copper germanate, neutral O monovacancy (V_O) (site 2 of 3) in a sheet, calculated in a cell of 30 atoms by DFT-PBEsol (remark: not the ground state) => net spin magnetisation per cell 4 μB, maximum site-projected spin moment 0.603 μB
CsUZrTe5 (Pmma, no. 51), neutral Cs monovacancy (V_Cs), calculated in a cell of 32 atoms by hybrid DFT (HSE06) (remark: doubtful: the k-mesh, or the interpolation on it, may be too coarse) => net spin magnetisation per cell 7.995 μB, maximum site-projected spin moment 2.057 μB
Li4RuH6 (R-3c), neutral Ru-on-Li antisite (8-fold site), 44-atom cell by LMBJ => net spin magnetisation per cell 1 μB, maximum site-projected spin moment 0.679 μB
kesterite copper zinc germanium sulfide (I-4, no. 82), Se on the Cu site (Se_Cu) (site 2 of 2), 1/8 substitution by HLE16 => net spin magnetisation per cell 1 μB, maximum site-projected spin moment 0.321 μB
CuAlSTe (Cc, no. 9), Sb on the Te site (Sb_Te), 1/8 substitution by DFT (LDA) (remark: doubtful: the moment doesn't fit the electron count, so bands are partly filled on this k-mesh) => net spin magnetisation per cell 0.841 μB, maximum site-projected spin moment 0.337 μB
Fr2ZnTe2 (C2/c), As substituting for Te, 1 in 12 by DFT-PBEsol => net spin magnetisation per cell 1 μB, maximum site-projected spin moment 0.366 μB
Ag2Al2Se3Te (C2, no. 5), Co on the Al site (Co_Al), 25% Co-doped by SCAN => net spin magnetisation per cell 2 μB, maximum site-projected spin moment 2.214 μB
Ba4IrO6 (R-3c, no. 167), In on the Ir site (In_Ir), 1/4 substitution by DFT-PBEsol => net spin magnetisation per cell 4 μB, maximum site-projected spin moment 0.631 μB
Sr2OsH6 (Fm-3m), neutral Sr vacancy, 72-atom cell by DFT (r2SCAN) => net spin magnetisation per cell 2 μB
HfSnS2Se2 (C2/m), Sb substituting for Sn (next to 4 S and 2 Se), 1 in 4 by r2SCAN+D3(BJ) (remark: doubtful: the moment doesn't fit the electron count, so bands are partly filled on this k-mesh) => net spin magnetisation per cell 0.556 μB, maximum site-projected spin moment 0.087 μB
strontium orthostannate (Cmce, no. 64), Cu on the Sn site (Cu_Sn), 1/4 substitution by r2SCAN+rVV10 => net spin magnetisation per cell 1 μB, maximum site-projected spin moment 0.520 μB
CmO2 (Fm-3m, no. 225), Ta on the Cm site (Ta_Cm), 1/8 substitution by PBEsol+U+SOC => net spin magnetisation per cell 40.7 μB, maximum site-projected spin moment 6.322 μB, maximum absolute m_orb over all atomic sites 0.302 μB
Zn2In3AlO8 (R-3m, no. 166), Cd on the In site (Cd_In), 1/6 substitution by DFT (r2SCAN) => net spin magnetisation per cell 1 μB, maximum site-projected spin moment 0.162 μB
InMn2GaO6 (R3, no. 146), N on the O site (N_O) (3-fold site), 1/24 substitution by DFT-PBEsol => net spin magnetisation per cell 31 μB, maximum site-projected spin moment 3.766 μB
monazite-type bismuth phosphate, Si on the P site (Si_P), 25% Si-doped by DFT-PBEsol (remark: doubtful: the moment doesn't fit the electron count, so bands are partly filled on this k-mesh) => net spin magnetisation per cell 0.852 μB, maximum site-projected spin moment 0.144 μB
alpha-gallium oxide, W on the Ga site (W_Ga), 1/16 substitution by SCAN+rVV10 => net spin magnetisation per cell 2.926 μB, maximum site-projected spin moment 2.194 μB
geikielite (magnesium titanate), Au on the Mg site (Au_Mg), 1/8 substitution by DFT-PBEsol (remark: doubtful: the cell isn't fully relaxed) => net spin magnetisation per cell 1 μB, maximum site-projected spin moment 0.443 μB
K2PtCl6-type rubidium hexachlorozirconate, neutral native Cl interstitial (Cl_i), calculated in a cell of 36 atoms by DFT (r2SCAN) => net spin magnetisation per cell 1 μB, maximum site-projected spin moment 0.390 μB
BaCrSeO6 (C2, no. 5), neutral interstitial Cu atom (Cu_i), calculated in a cell of 27 atoms by DFT-PBEsol => net spin magnetisation per cell 6.999 μB, maximum site-projected spin moment 2.444 μB
Ba2LaNbO6 (P21/c, no. 14), neutral O monovacancy (V_O) (site 3 of 3), calculated in a cell of 40 atoms by DFT (r2SCAN) (remark: doubtful: the moment doesn't fit the electron count, so bands are partly filled on this k-mesh) => net spin magnetisation per cell 1.022 μB, maximum site-projected spin moment 0.112 μB
LiOsF6 (R-3), Cl substituting for F, 16.7% Cl by DFT (LDA) => net spin magnetisation per cell 3 μB, maximum site-projected spin moment 1.952 μB
Mo2SSeTe2 (Pm), neutral S-on-Mo antisite (next to 1 S, 1 Se and 4 Te), 36-atom cell by rVV10 (remark: doubtful) => net spin magnetisation per cell 0.169 μB, maximum site-projected spin moment 0.075 μB
H6NC2OCl (P21/m, no. 11), As on the C site (As_C) (next to 3 H), 1/8 substitution by r2SCAN+rVV10 => net spin magnetisation per cell 1 μB, maximum site-projected spin moment 0.285 μB
Mg3Zn3S4Te2 (P3m1, no. 156), As on the S site (As_S) (site 2 of 4), 1/12 substitution by PBEsol+D3(BJ) (remark: doubtful) => net spin magnetisation per cell 0.006 μB, maximum site-projected spin moment 0.001 μB